transition-state theory on RPBE//r2SCAN+rVV10 gives the etch step (*O)3SiF + HF(g) → (*O)2SiF2 + *OH (HF breaking the Si-O back bond, with a neighbouring group of the surface as the proton's relay) on a-SiO<sub>2</sub> with a free-OH surface coverage of 1.4 groups/nm² (at the Si that starts bonded to F at 1.58, O at 1.63, O at 1.63 and O at 1.65 Å, whose 1.63 Å bond breaks, 1.45 nm² cell) (remark: r2SCAN+rVV10 missed its lab check on barriers; one patch of a glass that a learned potential made; one site of one small amorphous model; other bonds change too; the surface is metastable, as it has a lower form) a log10 of the rate of crossing the barrier in s⁻¹ (from the gas at 1 Torr, per free site, 25 °C) of -24.6, a log10 of the rate of crossing the barrier in s⁻¹ (from the gas at 1 Torr, per free site, 250 °C) of -12.7, a log10 of the rate of crossing the barrier in s⁻¹ (from the gas at 1 Torr, per free site, 600 °C) of -6.3 and a log10 of the rate constant of crossing the barrier in s⁻¹ (from the adsorbed state, 25 °C) of -17.0.
transition-state theory on HSE06-D3(BJ)//r2SCAN+rVV10 predicts that the reaction H2O(g) → OH* + H* (dissociative adsorption) at the two atoms of the upper terrace's last dimer (bare Si and bare Si) on stepped silicon (001)-(2×1) surface, rebonded SB edge structure, all other surface sites capped by H (4.73 nm² cell) (remark: r2SCAN+rVV10 missed its lab check on barriers) has a log10 of the rate of crossing the barrier in s⁻¹ (from the gas at 1 Torr, per free site, 600 °C) of 4.7, a log10 of the rate of crossing the barrier in s⁻¹ (from the gas at 1 Torr, per free site, 800 °C) of 4.3, a log10 of the rate of crossing the barrier in s⁻¹ (from the gas at 1 Torr, per free site, 1000 °C) of 4.0, a log10 of the rate constant of crossing the barrier in s⁻¹ (from the adsorbed state, 400 °C) of 11.8, a log10 of the rate constant of crossing the barrier in s⁻¹ (from the adsorbed state, 600 °C) of 12.0 and a log10 of the rate constant of crossing the barrier in s⁻¹ (from the adsorbed state, 800 °C) of 12.1.
transition-state theory on ωB97M-V//r2SCAN+rVV10 with a CCSD(T) cluster correction gives the reaction H2O(g) → OH* + H* (dissociative adsorption) at the two atoms of one dimer (bare Ge and bare Ge) on Si(001)-(2×1):H surface, apart from the reacting sites (2.36 nm² cell) (remark: r2SCAN+rVV10 missed its lab check on barriers) a log10 of the rate of crossing the barrier in s⁻¹ (from the gas at 1 Torr, per free site, 400 °C) of 0.8, a log10 of the rate of crossing the barrier in s⁻¹ (from the gas at 1 Torr, per free site, 600 °C) of 1.2, a log10 of the rate of crossing the barrier in s⁻¹ (from the gas at 1 Torr, per free site, 800 °C) of 1.5, a log10 of the rate of crossing the barrier in s⁻¹ (from the gas at 1 Torr, per free site, 1000 °C) of 1.7, a log10 of the rate constant of crossing the barrier in s⁻¹ (from the adsorbed state, 400 °C) of 7.0 and a log10 of the rate constant of crossing the barrier in s⁻¹ (from the adsorbed state, 600 °C) of 8.1.